First-principles data

[HSE06] LaYNi2O5 (Pm, no. 6): average distance d_avg from La to the 8 nearest atoms = 2.495 Å, average distance d_avg from Y to the 8 nearest atoms = 2.436 Å
[r2SCAN] LaLuCu2O5 (Cm, no. 8): average distance d_avg from La to the 8 nearest atoms = 2.523 Å, average distance d_avg from Lu to the 8 nearest atoms = 2.415 Å